Computed values

PbHfSr2O6 (space group C2/m) by PBE → formation energy from the elements -2.56 eV/atom
Hf2ZrPb3O9 (space group P4/mmm) by MACE-MPA-0 (machine-learned potential) → formation energy from the elements -2.65 eV/atom
InRbSe (space group Cmcm) by PBE → formation energy from the elements -0.49 eV/atom
PtWTe4 (space group Cm) by LDA (remark: doubtful: it includes the strain energy of another functional's geometry) → formation energy from the elements -0.05 eV/atom
WSnS2Se2 (space group P2/m) by LDA → formation energy from the elements -0.50 eV/atom
AlLaCaO4 (space group I4mm) by MACE-MPA-0 (machine-learned potential) → formation energy from the elements -3.35 eV/atom
Mg3SeTe2 (space group Immm) by PET-OMat-S (machine-learned potential) → formation energy from the elements -0.93 eV/atom
NiPd3GeSi3 (space group Pm) by r2SCAN → formation energy from the elements -0.45 eV/atom
TiSi2O6 (space group C222), C222 ordering, 33% unlike pairs by PBE → formation energy from the elements -2.77 eV/atom
Ni2CuSn (space group P3m1) by PBEsol (remark: doubtful: it includes the strain energy of another functional's geometry) → formation energy from the elements -0.14 eV/atom
IrCo6 (space group P-3m1) by PBEsol → formation energy from the elements 0.07 eV/atom
HfTi3S8 (space group I-42m) by PET-OMat-S (machine-learned potential) → formation energy from the elements -1.06 eV/atom
ZnCdO2 (space group P-6m2) by r2SCAN → formation energy from the elements -1.28 eV/atom
SnSiO4 (space group C2221) by PBE (remark: doubtful: it includes the strain energy of another functional's geometry) → formation energy from the elements -1.99 eV/atom
Ti2AlTlS6 (space group Pmm2) by PET-OMat-S (machine-learned potential) (remark: doubtful: it relaxed to a cell whose proportions differ from the given one's by over 8%) → formation energy from the elements -0.89 eV/atom
ReMoSe4 (space group Cm) by r2SCAN (remark: doubtful: it includes the strain energy of another functional's geometry) → formation energy from the elements -0.45 eV/atom
TiMg2SiO6 (space group R3) by r2SCAN (remark: doubtful: it includes the strain energy of another functional's geometry) → formation energy from the elements -3.12 eV/atom
B6N5P (space group R32) by rSCAN (remark: doubtful: it includes the strain energy of another functional's geometry) → formation energy from the elements -0.89 eV/atom
SnMn3C (space group Pm-3m) by PBE → formation energy from the elements -0.06 eV/atom
Cd2SnSe3 (space group I4/mmm) by PET-OMAD-S (machine-learned potential) → formation energy from the elements -0.46 eV/atom
InGaO3 (space group Cm) by vdW-DF-cx → formation energy from the elements -1.75 eV/atom
Co8NbW2Ti (space group P3m1) by vdW-DF-C09 (remark: doubtful: it includes the strain energy of another functional's geometry) → formation energy from the elements -0.15 eV/atom
alpha-calcium digermanide by LDA (remark: doubtful: it includes the strain energy of another functional's geometry) → formation energy from the elements -0.55 eV/atom
InAu2Zr2 (space group P4/mbm) by MACE-MPA-0 (machine-learned potential) → formation energy from the elements -0.48 eV/atom